## (11-20) Mn2Fe2GaGe surface [#156]
r2SCAN meta-GGA results
surface energy: 1.52 J/m2

## PtSn3O5 [#164]
r2SCAN+rVV10 results
computed band gap: 0.00 eV